Computed values

In2Ga4ScAlO12 (space group P1) was studied in DFT (PBEsol), where its enthalpy of mixing ΔH_mix from the Cm end members InGa2AlO6 and InGa2ScO6 equals 1.567 meV/atom.